Simulation summary

Crystal; Space group; System; Method; Remark; Result
Na2Al2SSe3; #5; substitutional tin impurity at the aluminum site (Sn_Al), 1 in 8; HSE06; -; "lattice parameter a 11.42 Å; unit cell dimension b 6.578 Å; unit cell dimension c 6.598 Å; ⟨dNN⟩ (dopant site, 4-fold coordination) 2.654 Å; relative change in mean atomic volume 1.039 %"
1T-TaS2; #164; substitutional iodine impurity at the sulfur site (I_S), 25% I; r2SCAN+rVV10; -; "lattice parameter a 3.446 Å; unit cell dimension c 6.244 Å; ⟨dNN⟩ (dopant site, 3-fold coordination) 2.861 Å; relative change in mean atomic volume 9.981 %"
In2TeSe; R-3m; -; r2SCAN; -; "lattice parameter a 4.293 Å; unit cell dimension c 20.82 Å"
cubic CaSiO3 perovskite; -; substitutional cobalt impurity at the calcium site (Co_Ca), 12.5% Co; HSE06; doubtful: the cell's symmetry or starting geometry may have kept it from a lower structure; "lattice parameter a 3.559 Å; ⟨dNN⟩ (dopant site, 12-fold coordination) 2.497 Å; relative change in mean atomic volume -0.727 %"